Simulation summary

Q: What does ωB97M-V//ωB97X-D3(BJ) give for the gas-phase DI channel e⁻ + MoOF → 2e⁻ + MoF⁺ + O (remark: not checked against measurements; unsure, as CCSD(T) disagrees)?
A: The thermochemical threshold at 0 K is 14.18 eV.

Task: estimate the CCSD(T)//ωB97X-D3(BJ) result for the reaction WO₂(NH₂)₂(g) + e⁻ → WO₂(NH₂)⁺(g) + NH₂⁻(g) + e⁻ (remark: not checked against measurements).
Answer: thermochemical threshold at 0 K 12.13 eV

Task: estimate the ωB97M-V//ωB97X-D3(BJ) result for the electron-impact fragmentation of IrO(OH) gas into the cation Ir(OH)⁺ and the atomic anion O⁻ (remark: not checked against measurements; unsure, as CCSD(T) disagrees).
Answer: thermochemical threshold at 0 K 12.79 eV

Task: estimate the PBE0-D3(BJ)//ωB97X-D3(BJ) result for dissociative electron attachment to gas-phase Ta(SiH₃)Cl₄ yielding Ta(SiH₃)Cl₃⁻ + Cl (remark: not checked against measurements).
Answer: thermochemical threshold at 0 K 1.85 eV

Q: What does CCSD(T)//ωB97X-D3(BJ) give for the gas-phase electron-impact dissociative ionization LuF + e⁻ → F⁺ + Lu + 2e⁻ (remark: not checked against measurements; includes a large, rough spin-orbit shift; an atom's spin-orbit lowering may be too small)?
A: The thermochemical threshold at 0 K is 24.70 eV.

Task: estimate the CCSD(T)//ωB97X-D3(BJ) result for the gas-phase ion-pair formation e⁻ + OEt → MeCHO⁺ + H⁻ + e⁻ (parent molecule: ethoxyl radical) (remark: not checked against measurements; a structure keeps a stray imaginary mode).
Answer: thermochemical threshold at 0 K 10.12 eV

Q: What does r2SCAN-D4//ωB97X-D3(BJ) give for the gas-phase dissociative electron attachment e⁻ + TiO(OH) → TiO⁻ + OH (remark: not checked against measurements)?
A: The thermochemical threshold at 0 K is 3.60 eV.

Q: What does PBE0-D3(BJ)//ωB97X-D3(BJ) give for the gas-phase dissociative electron attachment e⁻ + SiMe3(NC4H8) → SiMe3 + NC4H8⁻ (ligand: pyrrolidino) (remark: not checked against measurements)?
A: The thermochemical threshold at 0 K is 3.39 eV.

Task: estimate the ωB97M-V//ωB97X-D3(BJ) result for the gas-phase ion-pair formation e⁻ + Me2S2 → CH3SS⁻ + CH3⁺ + e⁻ (parent molecule: dimethyl disulfide) (remark: not checked against measurements).
Answer: thermochemical threshold at 0 K 10.54 eV

Task: estimate the CCSD(T)//ωB97X-D3(BJ) result for gas-phase OH⁺ formation via e⁻ + Sn(OH)₂ → Sn(OH) + OH⁺ + 2e⁻ (remark: not checked against measurements).
Answer: thermochemical threshold at 0 K 17.07 eV

Task: estimate the r2SCAN-D4//ωB97X-D3(BJ) result for the gas-phase dissociative electron attachment e⁻ + TMDSO → CH3SiHOSiH(CH3)2 + CH3⁻ (parent molecule: 1,1,3,3-tetramethyldisiloxane) (remark: not checked against measurements).
Answer: thermochemical threshold at 0 K 3.78 eV

Q: What does PBE0-D3(BJ)//ωB97X-D3(BJ) give for the gas-phase ion-pair formation e⁻ + Mn(allyl)2 → Mn(allyl)⁺ + allyl⁻ + e⁻ (remark: not checked against measurements; a ground state's spin is unsure)?
A: The thermochemical threshold at 0 K is 8.36 eV.

Q: What does r2SCAN-D4//ωB97X-D3(BJ) give for the gas-phase DI channel e⁻ + HfOBr → 2e⁻ + HfO⁺ + Br (remark: not checked against measurements)?
A: The thermochemical threshold at 0 K is 11.72 eV.

Task: estimate the CCSD(T)//ωB97X-D3(BJ) result for the gas-phase dissociative ionization e⁻ + TiCl3(SMe) → TiCl2(SMe) + Cl⁺ + 2 e⁻ (remark: not checked against measurements; some of this molecule's thresholds have a large triples correction).
Answer: thermochemical threshold at 0 K 17.10 eV

Q: What does ωB97M-V//ωB97X-D3(BJ) give for the gas-phase ion-pair formation e⁻ + SiH3F → SiH3⁺ + F⁻ + e⁻ (remark: not checked against measurements)?
A: The thermochemical threshold at 0 K is 11.08 eV.

Task: estimate the B2GP-PLYP-D3(BJ)//ωB97X-D3(BJ) result for the gas-phase dissociative ionization e⁻ + TaOCl3 → TaOCl2 + Cl⁺ + 2 e⁻ (remark: not checked against measurements).
Answer: thermochemical threshold at 0 K 17.81 eV